DFT results

Sr2AlBiO6 (space group I4/m) by r2SCAN+D3(BJ) -> mean atomic volume 12.4 Å³/atom
B2NP (space group Pmn21) by DFT-HSE06 -> theoretical band gap 1.08 eV
AgAlSTe (space group I212121) by r2SCAN-L (remark: doubtful: it includes the strain energy of another functional's geometry) -> ΔEf -0.63 eV atom⁻¹
La3AlO (space group Pm-3m), +1.12% shear strain between [110] and [001] by LDA+SOC -> average DOS within approximately ±0.2 eV of the Fermi level 0.660 states/eV per atom
YAu5 (space group P6/mmm) by r2SCAN+SOC -> ΔEf -0.42 eV atom⁻¹
YAuS2 (space group P2/m) by DFT-r2SCAN (remark: doubtful) -> ε∞ (isotropic average) 8.047, mean long-wavelength refractive index 2.837
CuPt4Al5 (space group P4/m) by PET-MAD-S 1.6 (machine-learned potential) (remark: doubtful: it relaxed to a cell whose proportions differ from the given one's by over 8%; without LO-TO splitting) -> highest phonon wavenumber at q = 0 (without LO–TO splitting) 353 cm-1
Zr3C (space group Immm) by DFT-HSE06 -> average DOS within approximately ±0.2 eV of the Fermi level 0.628 states/eV per atom, average electron speed at the Fermi level 3.699 10⁵ m/s